Crystal; Case; Functional; Ir 4f7/2 binding energy (referenced to the Fermi level, calibrated to one measured line) [eV]; XPS chemical shift of Ir 4f7/2 from the substrate component [eV]
Ir(111), with a quarter layer of O in fcc hollows (2×2); "surface Ir atom (bonded to 9 Ir, and to O of the adsorbate; 1.2 Å below the adsorbate-free surface's top heavy atom) beside adsorbed atomic O, coverage 0.98 per nm²"; PBEsol ΔSCF on r2SCAN+rVV10 geometries; 60.49; -0.31